| Compound | Case | Method | Bi–F Wiberg bond index (min) | Largest Wiberg index of any bond between bismuth and fluorine | Lowest Bi–H2O bond order (Wiberg) | Largest Wiberg index between bismuth and any aqua ligand |
|---|---|---|---|---|---|---|
| [BiF2(H2O)5]+ in water | distorted pentagonal bipyramidal, singlet | ωB97M-V/SMD//B3LYP-D4 with no outer waters | 0.46 | 0.49 | 0.14 | 0.25 |